Computed values

| formula | case | functional | remark | nuclear quadrupole coupling constant C_Q of ¹⁷O [MHz] |
|---|---|---|---|---|
| a-InGaZnO4 at a low density of 5.24 g/cm³ | O atom (bonded to 1 In, 1 Ga and 2 Zn at 1.90 to 2.13 Å), defect-free, quenched sample 4 | r²SCAN with semicore states | such values missed their lab check; a learned potential made the glass | 1.73 |